First-principles data

compound & symmetry & theory & remark & highest-frequency Γ mode without LO–TO splitting [cm^-1] \\
\hline
CuPt-ordered AlGaAs$_2$ & R3m & PBE & without LO-TO splitting & 348 \\
ZnHgCdTe$_3$ & Imm2 & LDA & without LO-TO splitting & 178 \\